Simulation summary

crystal  space group  case  method  remark  result
Ba2Mg4Cu2ZnCd  P4mm  -  HSEsol  -  calculated band gap E<sub>g</sub> 0.00 eV
monoclinic Cs<sub>4</sub>ZnCdSb<sub>2</sub>H<sub>2</sub>  Pm, No. 6  -1% uniaxial strain along [001]  PET-OMAD-S (machine-learned potential)  -  volume per atom 35.7 Å³ per atom
orthorhombic FeCoO<sub>4</sub>  Imm2, No. 44  on the lattice of FeIrO4  HSE  -  magnetic moment 0.17 Bohr magnetons per atom
cubic Mn<sub>2</sub>CoSi  F-43m, No. 216  -  r²SCAN  -  density of states N(E) averaged over approximately E<sub>F</sub> ± 0.2 eV 0.831 states/eV per atom; mean carrier speed at the Fermi energy 3.064 10⁵ m/s; spin polarisation near the Fermi level -55.58 %; highest spin magnetic moment among all atomic sites 3.575 Bohr magnetons
hexagonal CoPd<sub>5</sub>  P-62m, No. 189  spins 120° spiral  DFT-LDA  -  magnetic moment 0.00 Bohr magnetons per atom
cubic Ca<sub>8</sub>Co  Fm-3m, No. 225  -0.75% uniaxial strain along [110]  PET-OMAD-S (machine-learned potential)  -  volume per atom 36.3 Å³ per atom
monoclinic HfMo<sub>3</sub>N<sub>4</sub>  C2/m, No. 12  -  vdW-DF-cx  -  density of states N(E) averaged over approximately E<sub>F</sub> ± 0.2 eV 0.372 states/eV per atom
rhombohedral MgY<sub>2</sub>HfO<sub>6</sub>  R3, No. 146  -  GGA-PBEsol  -  volume per atom 12.5 Å³ per atom
Ti4Al  I4/mmm  -  GGA-PBEsol  -  density of states N(E) averaged over approximately E<sub>F</sub> ± 0.2 eV 1.296 states/eV per atom
trigonal Pt<sub>2</sub>ZnIn<sub>2</sub>  P-3m1, No. 164  at 8 GPa  HSEsol  -  calculated band gap E<sub>g</sub> 0.00 eV
arsenopyrite-type iridium pernitride  -  -2.25% biaxial strain in the (100) plane, other dimensions held  TM  -  conduction-band effective mass 1.61 m_0
tetragonal Ca<sub>2</sub>RuZnO<sub>6</sub>  I4/m, No. 87  -  PBEsol+DMFT  -  long-time d-shell moment in the paramagnet (maximum over sites) 1.522 Bohr magnetons; largest unscreened (instantaneous) d-shell local moment 2.125 Bohr magnetons
tetragonal LaRhP  I4<sub>1</sub>md, No. 109  -  r²SCAN  -  density of states N(E) averaged over approximately E<sub>F</sub> ± 0.2 eV 0.525 states/eV per atom
tetragonal MgSc<sub>2</sub>Ir  P4/mmm, No. 123  +1% biaxial strain in the (110) plane  OFR2  -  density of states N(E) averaged over approximately E<sub>F</sub> ± 0.2 eV 0.570 states/eV per atom; mean carrier speed at the Fermi energy 4.096 10⁵ m/s; strain energy per atom 1.055 meV/atom; mean in-plane stress σ<sub>∥</sub> (positive = tensile) 1.017 GPa
tetragonal CaAuZn<sub>2</sub>Ge  I4mm, No. 107  -  r²SCAN  without LO-TO splitting  ω<sub>max</sub>(Γ) 216 cm^-1
InAu2Sb  Pm  -  r²SCAN  -  lattice parameter along the a axis 4.134 Å; b-axis length 3.952 Å; cell length c 5.582 Å; volumetric mass density 11.85 g/cm3; mean nearest-neighbour (NN) spacing 2.803 Å